Computed values

Ir(001)/Ca-terminated CaZrO3(010) by r²SCAN+rVV10 with HSE06 band edges → electron injection barrier 2.36 eV
rhombohedral Bi(01-12) on top of tetragonal SnO2(110) by r²SCAN+rVV10 → minimum distance across the interface d_min 2.23 Å, interfacial dipole -2.01 eV